Calculations on Fe$_{4}$Pt$_{4}$Ni (space group I4/mmm) (8 GPa) with HSE12 yield a magnetization M of 1.76 Bohr magnetons per atom.
With PBE0, we obtain for LaTiNO$_{2}$ (space group I2$_{1}$2$_{1}$2$_{1}$) (under biaxial strain of +3% in the (001) plane) a computed band gap E$_{g}$ of 3.03 eV.
Calculations on Sr$_{2}$RhMnN (space group P4/mmm) with PBEsol yield a lowest ω$_{opt}$(Γ) (< 0 if imaginary) of -27.75 1/cm.
With PBEsol+SOC, we obtain for AuPdNiGa (space group Pmmm) a computed band gap E$_{g}$ of 0.00 eV.
Calculations on Pb$_{2}$MoWO$_{8}$ (space group I$\bar{4}$) (lattice parameters set to Ba$_{2}$MoWO$_{8}$ values) with PBEsol yield a computed lowest direct bandgap of 3.224 eV.
With PET-OMat-S (machine-learned potential), we obtain for NbMo$_{2}$SiN$_{2}$ (space group P4mm) a volume per atom of 12.4 A^3/atom.
With PBEsol, we obtain for MnCoIn (space group I4mm) a polycrystalline Poisson's ratio ν (Hill average) of 0.297, a polycrystalline longitudinal elastic wave velocity v$_{l}$ of 4.831 km/s, a speed of sound (shear waves, polycrystal) of 2.595 km/s and a Debye temperature from elastic constants of 353.8 K.
Calculations on SeOCl$_{2}$ (space group P2$_{1}$/m) with rev-vdW-DF2 (remark: doubtful: two programs disagree under rev-vdW-DF2) yield a volume per atom of 23.9 A^3/atom.
With G0W0+BSE, we obtain for BaAl$_{2}$TiO$_{6}$ (space group R32) a n$_{BSE}$(589 nm) of 2.340.
Calculations on In$_{7}$GaAs$_{5}$Sb$_{3}$ (space group R3m) with PBEsol yield a volume per atom of 29.8 A^3/atom.
With r²SCAN, we obtain for Pt2NiCoAl6 (space group P3m1) a formation energy per atom of -0.78 eV per atom.
Calculations on Cs2PtBi2 (space group Cmcm) with PBEsol (remark: without LO-TO splitting) yield a maximum zone-center phonon frequency (no LO-TO splitting) of 174 1/cm.